At the r2SCAN+rVV10 level, Ca(OH)Cl (P6<sub>3</sub>mc, no. 186) shows a theoretical lowest direct bandgap of 6.11 eV.

At the HSE06 level, Sr<sub>4</sub>SbAsO (I4mm, no. 107) shows a theoretical lowest direct bandgap of 1.80 eV.

At the r2SCAN+rVV10 level, Cs2MoCl6 (I4/mmm) shows a theoretical lowest direct bandgap of 0.30 eV.

According to HSE06, (HF)<sub>4</sub>(ClF) (P1, no. 1) has a theoretical lowest direct bandgap of 4.47 eV.

According to HSE06+D3, LuTeI (Pmmn) has a theoretical lowest direct bandgap of 1.84 eV, a mass per unit volume of 6.91 g/cm3 and a signed distance to the hull of all other phases (positive above) of 7 meV atom⁻¹.

According to r2SCAN+rVV10, Rb<sub>2</sub>NaTlBr<sub>6</sub> (Fm-3m, no. 225) has a theoretical lowest direct bandgap of 1.30 eV.

According to r2SCAN+D4, AlSbBr<sub>5</sub> (P-1, no. 2) has a theoretical lowest direct bandgap of 2.25 eV.

According to HSE06, tetragonal AgO has a theoretical lowest direct bandgap of 1.13 eV.

According to HSE06, Li<sub>2</sub>WO<sub>4</sub>(IV) has a theoretical lowest direct bandgap of 5.36 eV.

At the HSE06 level, NaInSe<sub>2</sub> (I-42d, no. 122) shows a theoretical lowest direct bandgap of 2.35 eV.

At the r2SCAN+rVV10 level, BeF<sub>2</sub> (P6/m, no. 175) shows a theoretical lowest direct bandgap of 9.22 eV.

According to r2SCAN, Ra<sub>3</sub>Ga<sub>3</sub>NbSi<sub>2</sub>O<sub>14</sub> (P321, no. 150) has a theoretical lowest direct bandgap of 4.07 eV.